DFT results

Calculations on the (100) surface of tetragonal La$_2$SnO (space group P4/nmm) (9.4 Å thick film) with DFT (PBEsol) yield a work function of 2.7 eV.
With r²SCAN+rVV10, we obtain for the (001) surface of oP10-CrB$_4$ (8.5 Å thick film) a work function of 4.8 eV.
Calculations on the (001) surface of tetragonal Sc$_8$Ta (space group I4/mmm) (6.7 Å thick film) with SOGGA yield a work function of 3.2 eV.
With WC, we obtain for a (110)-cut slab of Hf$_2$Au$_3$Cu (~7 Å thick, outermost Au replaced by Hg) a work function of 3.9 eV.
Calculations on the (100) surface of LaYBC2 (space group I4mm) (5.6 Å film) with hybrid DFT (HSE06) (remark: doubtful: the cell's symmetry or starting geometry may have kept it from a lower structure) yield a work function of 3.8 eV.
With BLYP, we obtain for a (100) film of Pt4NiCu5 (about 13 Å thick (on the ordered crystal's own axes)) a work function of 4.4 eV.
With DFT (r2SCAN), we obtain for a (0001) film of V3Ru2Fe2 (about 12 Å thick (on the ordered crystal's own axes), with Co for the outermost Fe) (remark: doubtful) a work function of 4.7 eV.
With r²SCAN+D3(BJ)-ATM, we obtain for the (001) surface of orthorhombic Ti$_2$IrRh (space group Cmcm) (8.5 Å thick film) a work function of 4.5 eV.
Calculations on a (001)-cut slab of CoNi$_2$ (~10 Å thick, outermost Ni replaced by Ru) with DFT (PBEsol) yield a work function of 5.2 eV.
With DFT (r2SCAN), we obtain for the (100) surface of tetragonal LaPdCuSn$_2$ (space group P4/nmm) (9.0 Å thick film) a work function of 4.1 eV.
Calculations on the (010) surface of orthorhombic Ni$_5$Si$_2$ (space group Cccm) (11.0 Å thick film) with hybrid DFT (HSE06) yield a work function of 4.2 eV.
With BEEF-vdW, we obtain for the (111) surface of K2VBr6 (space group Fm-3m) (5.9 Å film) a work function of 5.9 eV.